Task: estimate the CHGNet 0.3.0 (machine-learned potential) result for a sheet of InSb3Se2STe3.
Answer: enthalpy of mixing from the two-dimensional end members InSb$_3$Se$_3$Te$_3$ and InSb$_3$S$_3$Te$_3$ of the same structure type -1.894 meV/atom